{"formula": "hexagonal ScTe(101̄1) slab", "sg": "P6₃/mmc", "case": "terminated by a half layer of Te, with Te and Sc beneath", "xc": "DFT (r2SCAN)", "work function [eV]": 3.74}